Calculated properties

* bare Mo(110), reaction MoO2Br2 → MoOBr2* + O* at a full inhibitor layer of acetylacetone (enol) (bound by Hacac → C5H7O2* + ½ H2; 3.3 per nm²), 1.54 nm² cell: r2SCAN+rVV10 (remark: not checked against measurements; the top may be a constrained point on the way into the layer) transition-state energy (relative to the separated reactants) -0.38 eV, shift of the transition-state energy by the inhibitor (inhibited less uninhibited surface, each at its best site) 5.19 eV
* α-aluminum(III) oxide, Mn_Al, global-minimum configuration found for each charge state: DFT-HSE06 (remark: not checked against measurements) relaxation volume (charge -1, Fermi level at the valence band top) 8.2 Å³, relaxation volume (charge -1, Fermi level at the conduction band bottom) 0.0 Å³
* gas-phase reaction Al(CH3)3 + Si(NH2)(OSiH3)3 → Al(CH3)2(NH2) + Si(CH3)(OSiH3)3, second reactant: a molecular model of an amino group on oxide; surface modeled: silicon oxynitride: ωB97M-V//ωB97X-D3(BJ) (remark: not checked against measurements) activation enthalpy at 298 K (from separated reactants, singlet path) 19.0 kJ/mol
* amorphous TiO₂ surface with an OH density of 4.1 nm⁻², reaction O-H* + HfCl4 → O-HfCl3* + HCl at a full inhibitor layer of butanethiol (bound by BuSH + OH* → C4H9S* + H2O; 2.7 per nm²), cell footprint 1.46 nm²: r2SCAN+rVV10 (remark: not checked against measurements; one patch of a glass that a learned potential made) reaction energy (from the separated reactants to the adsorbed products) -1.02 eV, reaction energy (from the separated reactants to the separated products) -0.47 eV
* hydrogenated amorphous silicon carbide (SiC:H) with 42% H (modelled as Si40C44H60), reaction Si-Si + HF → Si-F + H-Si of one molecule with one Si-Si bond, at one 2.4 Å bond picked for a low transition state, with the attacked Si bonded to 3 C and 1 Si, and the leaving Si to 3 C and 1 Si at angles of 96°, 101° and 118° to the bond: r2SCAN+rVV10 (remark: barely checked against measurements; the glass is a bond-switching model; other bonds change too; probably about 0.2 eV too low, to judge by coupled cluster on molecules) transition-state energy (relative to the free gas and the empty glass) 0.67 eV, activation barrier (from the molecule's lowest state beside the bond) 1.08 eV
* hydroxylated hexagonal La2O3(0001), with 10.0 OH per nm², band of the bend of OH bonded to two La (the higher in wavenumber of 2 such; one mode per cell), 1.2 nm² cell: r2SCAN+rVV10 (remark: such values missed their lab check in r2SCAN+rVV10; one of several forms of this termination) harmonic wavenumber 755 cm-1, harmonic wavenumber with D in place of H 548 cm-1
* a free-standing (101) film of 8 cation layers cut from polar orthorhombic (Pca21) Hf0.5Zr0.5O2, polar axis c, Hf and Zr in alternate planes, 1×2 cell, with 3 × (OH⁻ added on the positive face and H⁺ added on the negative face) per 74 Å² cell: r2SCAN on r2SCAN+rVV10 geometries (remark: not checked against measurements; sensitive to the arrangement of H) vacuum level at the polarization's positive face minus that at its negative face 1.02 eV
* the gas-phase protolysis MoH2Cp2 + N2H4 → MoH(NH2NH)Cp2 + H2: ωB97M-V//ωB97X-D3(BJ) Eckart tunneling factor at the highest transition state (100 °C) 1.1, Eckart tunneling factor at the highest transition state (200 °C) 1.1, Eckart tunneling factor at the highest transition state (300 °C) 1, Eckart tunneling factor at the highest transition state (400 °C) 1
* melt-quenched amorphous InGaZnO₄ (quench rate 3 K/ps), O atom (bonded to 3 Ga; to 2 Ga and 1 Zn without the defect; 1.52 Å from the defect) at an O vacancy holding one H (charge +1; as H on metal; the missing O was bonded to 3 Ga; nearest metals Ga at 1.6 Å, Ga at 2.1 Å, Ga at 2.7 Å, Ga at 2.8 Å and In at 3.3 Å): HSE06 on r2SCAN geometries (remark: such values missed their lab check; a learned potential made the glass; includes a lasting rearrangement of the glass) quadrupole coupling C_Q of ¹⁷O 5.58 MHz
* a-In₂O₃, O atom (bonded to 4 In; 3.14 Å from the defect) at interstitial H (charge +1; as a hydroxyl; nearest metals In at 2.5 Å, In at 2.6 Å, In at 2.9 Å, In at 3.1 Å and In at 3.3 Å): HSE06 on r2SCAN geometries (remark: such values missed their lab check; a learned potential made the glass; the structure isn't a minimum in HSE06; the sign means little, as η is near 1) quadrupole coupling C_Q of ¹⁷O 1.86 MHz
* the gas-phase oxygen transfer Ru(PhEt) + N2O → RuO(PhEt) + N2, PhEt: ethylbenzene: transition-state theory with Eckart tunneling on ωB97M-V//ωB97X-D3(BJ) (ωB97X-V for some structures) (remark: this method missed its lab check on rates; a lower saddle may exist; needs a change of spin, so may be far slower; overstated, as the saddle lies below the reactants) log10 of the reaction probability per collision (100 °C, triplet path, high-pressure limit) -3.5, log10 of the reaction probability per collision (200 °C, triplet path, high-pressure limit) -3.8, log10 of the reaction probability per collision (300 °C, triplet path, high-pressure limit) -4.0, log10 of the reaction probability per collision (400 °C, triplet path, high-pressure limit) -4.2
* cubic platinum dialuminide [Fm3̄m], Cl at a vacancy trap on the Al sublattice, Cl with 4 Pt and 6 Al neighbors: DFT-r2SCAN (remark: rough, from a coarse k-mesh) relaxation volume 6.9 Å³
* alpha-quartz SiO2 [P3221], Al on Si's site next to Al on Si's site, charge -1, spin 1/2, about C1 symmetry, nucleus: Al with 4 O at 1.70 to 1.81 Å, part of the defect, 1.81 Å from the atom with the most spin: r2SCAN on HSE06 geometries (remark: the isotropic part lacks core polarization) isotropic ²⁷Al hyperfine coupling a -27.4 MHz, axial ²⁷Al hyperfine coupling b (A∥ = a + 2b) 1.05 MHz
* the reaction Al(N(CH3)2)* + H* → Al* + HN(CH3)2* on Al-terminated Al3Ti(110): harmonic transition-state theory on optB88-vdW//rev-vdW-DF2 (remark: the same calculation in rev-vdW-DF2 missed its lab check on barriers; the saddle is only one stage's, and another may be higher; a lower minimum lies just before the saddle; DFT didn't follow the whole path) log10 of the forward rate constant in s⁻¹ (200 °C, per site at unit coverages) 0.8, log10 of the forward rate constant in s⁻¹ (300 °C, per site at unit coverages) 3.2, log10 of the forward rate constant in s⁻¹ (400 °C, per site at unit coverages) 4.9
* In-Ga-Zn oxide (amorphous, 1:3:2 metal atomic ratio), Ga atom (bonded to 4 O; 3.66 Å from the defect) at an O vacancy holding one H (charge -1; as H on metal; the missing O was bonded to 1 Ga and 3 Zn; nearest metals Ga at 1.6 Å, Zn at 1.6 Å, Ga at 2.0 Å, Ga at 3.2 Å and Ga at 3.3 Å): HSE06 on r2SCAN geometries (remark: such values missed their lab check; a learned potential made the glass; it may ionize in a larger cell; metals trap two of the electrons, and in HSE06 such forms are almost never as stable as charge +1) quadrupole coupling C_Q of ⁷¹Ga 14.6 MHz
* Si–N bond cleavage by H₃PO₄ together with H₃O⁺ in the silicon nitride cluster model SiF₃-N(SiH₃)₂ in aqueous solution, associative mechanism, 3 additional explicit waters, preformed etchant complex at 1 mol/L: B3LYP-D4/C-PCM (remark: this method missed its lab check; ωB97M-V's Si-N barriers are far below those from measured etch rates) Gibbs energy rise at 25 °C (between the two points that set ωB97M-V's barrier) 31.4 kJ/mol
* gaseous Si(NMe2)(OMe)3, name: (dimethylamino)trimethoxysilane: ωB97M-V//ωB97X-D3(BJ) (remark: not checked against measurements) vertical ionization energy 8.43 eV, adiabatic ionization energy 7.69 eV
* diamond cubic elemental silicon, (C_Si + Nᵢ) complex, charge 0, C1 symmetry, local vibrational mode: the 3rd highest of 5, mainly a stretch of Si-C: DFT-r2SCAN harmonic wavenumber 687 cm-1, harmonic wavenumber (64-site cell, one k-point) 673 cm-1, harmonic wavenumber (¹⁵N in place of ¹⁴N at the defect's N) 686 cm-1, harmonic wavenumber (¹³C in place of ¹²C at the defect's C) 667 cm-1, harmonic wavenumber (³⁰Si in place of ²⁸Si at a Si 1.73 Å from the defect's N) 684 cm-1
* Ti-doped In₂O₃ (Ia-3, 9.5×10²⁰ cm⁻³, 3.12% of In sites substituted), neutral dopant in a periodic supercell, site coordinated by 6 O, undoped r2SCAN lattice parameters, site symmetry 2, without SOC: HSE06 on r2SCAN geometries (remark: not checked against measurements; another form is close in energy, and other methods may prefer it) dopant scattering potential for electrons (rms matrix element times cell volume, between states 0.62 Å⁻¹ apart and 1.21 eV from the band edge) 52 eV Å³
* In-Ga-Zn oxide (amorphous, 2:2:1 metal atomic ratio), In atom (bonded to 6 O at 2.14 to 2.30 Å), defect-free, melt-quenched sample 1: HSE06 on r2SCAN geometries (remark: such values missed their lab check, which had only other elements; a learned potential made the glass) quadrupole coupling C_Q of ¹¹⁵In 146 MHz
* reaction CCH₂CH₂CCCHCHC* + O* → CCHCH₂CCCHCHC* + OH* on the Ru(0001) surface: rev-vdW-DF2 C-H distance in the transition state (breaking bond) 1.56 Å, H-O distance in the transition state (forming bond) 1.16 Å, magnitude of the transition state's imaginary frequency (rigid slab) 1233 cm-1, net Bader charge on the adsorbate in the transition state -2.17 e, zero-point correction to the forward barrier -0.21 eV
* V_O defect in the interface region of HfSiO₄ on Si(001), 5.7 Å into the amorphous HfSiO4 from interface 2, the lower (001) face of Si against HfSiO4, at a site bonded to 2 Si, Fermi level at the VBM of Si, against O2 molecules: DFT-HSE06 (remark: one site in one model; not converged with the cell's size; a lower structure may be missing; not checked against measurements) formation energy (charge +2) 5.06 eV
* w-aluminium nitride, (O_N + v_N) complex, charge -1, spin 1/2, about Cs symmetry, nucleus: N with 4 Al at 1.86 to 1.91 Å, 3.46 Å from the atom with the most spin, mean of 2 alike: DFT-HSE06 net p spin on the atom (in its PAW sphere) 0.030 electrons
* CH₃NCHC(CH₂)O adsorbate on Ni-terminated δ-Ni₂Si(100) (lattice axes b < a < c): r2SCAN+rVV10//rev-vdW-DF2 (remark: the same calculation in rev-vdW-DF2 missed its lab check) formation energy (against CH4(g), H2O(g), NH3(g) and H2(g)) 4.13 eV